DFT results

Within HSE06 + SOC, a MgS/Zn0.625Cd0.375S0.625Se0.375 heterostructure, pseudomorphic on GaAs(001) is found to have a conduction band lineup (Zn0.625Cd0.375S0.625Se0.375 measured from MgS) of -0.952 eV, a valence band lineup (MgS measured from Zn0.625Cd0.375S0.625Se0.375) of -1.269 eV, a calculated bandgap of MgS of 4.534 eV and a calculated bandgap of Zn0.625Cd0.375S0.625Se0.375 of 2.313 eV. a Hg0.5Cd0.25Mg0.25Se/MgS0.5Se0.25Te0.25 heterostructure, pseudomorphic on GaSb(110) was studied in HSE06 + SOC, where its conduction band lineup (MgS0.5Se0.25Te0.25 measured from Hg0.5Cd0.25Mg0.25Se) equals 1.494 eV, its valence band lineup (Hg0.5Cd0.25Mg0.25Se measured from MgS0.5Se0.25Te0.25) equals 0.100 eV, its calculated bandgap of Hg0.5Cd0.25Mg0.25Se equals 0.956 eV and its calculated bandgap of MgS0.5Se0.25Te0.25 equals 2.550 eV. Within HSE06 + SOC, an Al0.5Ga0.5As0.625Sb0.375/MgS0.3125Se0.4375Te0.25 heterostructure, pseudomorphic on InP(110) (remark: this method failed a lab check: barrier for electrons) is found to have a conduction band lineup (MgS0.3125Se0.4375Te0.25 measured from Al0.5Ga0.5As0.625Sb0.375) of 0.118 eV. Within HSE06 + SOC, Ge/Hg0.375Zn0.625S0.9375Te0.0625 on AlAs(110) (remark: this method failed a lab check: barrier for electrons) is found to have a conduction band lineup (Hg0.375Zn0.625S0.9375Te0.0625 measured from Ge) of -0.408 eV. Within HSE06 + SOC, a GaAsP (50% P)/In0.0625Al0.875Ga0.0625P heterostructure, pseudomorphic on GaP(001) is found to have a conduction band lineup (In0.0625Al0.875Ga0.0625P measured from GaAs0.5P0.5) of -0.541 eV, a valence band lineup (GaAs0.5P0.5 measured from In0.0625Al0.875Ga0.0625P) of 0.872 eV, a calculated bandgap of GaAs0.5P0.5 of 1.816 eV and a calculated bandgap of In0.0625Al0.875Ga0.0625P of 2.146 eV. Within HSE06 + SOC, Si0.3125Ge0.625Sn0.0625/Ge on Ge(001) is found to have a conduction band lineup (Ge measured from Si0.3125Ge0.625Sn0.0625) of 0.031 eV, a valence band lineup (Si0.3125Ge0.625Sn0.0625 measured from Ge) of -0.128 eV, a calculated bandgap of Si0.3125Ge0.625Sn0.0625 of 0.813 eV and a calculated bandgap of Ge of 0.716 eV. Within HSE06 + SOC, an AlPSb (68.75% Sb)/InAs heterostructure, pseudomorphic on InAs(001) is found to have a conduction band lineup (InAs measured from AlP0.3125Sb0.6875) of -1.005 eV, a valence band lineup (AlP0.3125Sb0.6875 measured from InAs) of 0.114 eV, a calculated bandgap of AlP0.3125Sb0.6875 of 1.190 eV and a calculated bandgap of InAs of 0.300 eV. Within HSE06 + SOC, GaAs/GaAs0.875Sb0.125 on GaAs0.625Sb0.375(001) is found to have a conduction band lineup (GaAs0.875Sb0.125 measured from GaAs) of -0.030 eV, a valence band lineup (GaAs measured from GaAs0.875Sb0.125) of -0.092 eV, a calculated bandgap of GaAs of 0.856 eV and a calculated bandgap of GaAs0.875Sb0.125 of 0.734 eV.